DFT results

## an As dangling bond (backed by one As, one Ga and one In) with S in place of the As near the interface of Al2O3 on As-terminated In0.5Ga0.5As(001), 1.3 Å into the In0.5Ga0.5As from interface 2, the lower As-terminated (001) face of In0.5Ga0.5As against Al2O3
HISS results
remark: one site in one model; one charge is only metastable; the same calculation in HSE06 missed its lab check
E(0/-1) − EV, with EV of In0.5Ga0.5As: 0.90 eV
E(0/-2) − EV, with EV of In0.5Ga0.5As: 0.85 eV